F-43m GaAs host with silicon incorporated at 3.7% of the gallium lattice positions (8.1×10²⁰ cm⁻³), periodically doped with neutral impurities, r2SCAN cell parameters from before doping
functional: DFT-r2SCAN
remark: rough, as the carriers share unlike valleys
mean linear lattice strain if the cell were freed: 0.119 %
linear lattice strain per dopant density: 1.46 Å³